Simulation summary

We ran r²SCAN on LiCuF5 (C2/c) and found that its separation of the two highest valence bands in the VBM spin channel is 0.44 eV.

We ran r2SCAN+U on Ba2MgMo4O10(SeO3)4 (P1) and found that its separation of the two highest valence bands in the VBM spin channel is 0.09 eV and its separation of the valence-band edges of the two spin channels is 1.47 eV.

We ran r²SCAN on Ba2PbNpO6 (C2/m) and found that its separation of the two highest valence bands in the VBM spin channel is 0.03 eV.

When Cs2WBr2F4 (I4/mmm) is calculated with r2SCAN+U+rVV10, the separation of the two highest valence bands in the VBM spin channel is 0.00 eV.

We ran r2SCAN+U on Mn2HfWO8 (Cmmm) and found that its separation of the two highest valence bands in the VBM spin channel is 0.46 eV.

We ran r2SCAN+U+rVV10 on Mn2Sb3O5I3 (P-1) and found that its separation of the two highest valence bands in the VBM spin channel is 0.18 eV.

We ran r²SCAN on Rb3EuF6 (R-3m) and found that its separation of the two highest valence bands in the VBM spin channel is 0.00 eV and its separation of the valence-band edges of the two spin channels is 2.04 eV.

We ran r2SCAN+U on KNiIrF6 (Imma) and found that its separation of the two highest valence bands in the VBM spin channel is 0.04 eV.

When NiTaO(PO4)2 (Pnma) is calculated with r2SCAN+U, the separation of the two highest valence bands in the VBM spin channel is 0.12 eV.

We ran r2SCAN+rVV10 on La4FeSb2Se10 (Pbcm) and found that its separation of the two highest valence bands in the VBM spin channel is 0.13 eV.

When LiPuSbS4 (Imma) is calculated with r2SCAN+rVV10, the separation of the two highest valence bands in the VBM spin channel is 0.09 eV.

We ran r²SCAN on Ba3CeNp2O9 (P-3m1) and found that its separation of the two highest valence bands in the VBM spin channel is 0.01 eV.

We ran r2SCAN+U on Sr2CrSbO6 (Fm-3m) and found that its separation of the two highest valence bands in the VBM spin channel is 0.27 eV.

We ran r2SCAN+U+rVV10 on TlPbCoCl5 (C2/c) and found that its separation of the two highest valence bands in the VBM spin channel is 0.00 eV.

When NaHgF4 (C2/m) is calculated with r²SCAN, the separation of the two highest valence bands in the VBM spin channel is 0.62 eV.

When CeNiBr6 (P-31m) is calculated with r2SCAN+U+rVV10, the separation of the two highest valence bands in the VBM spin channel is 0.02 eV.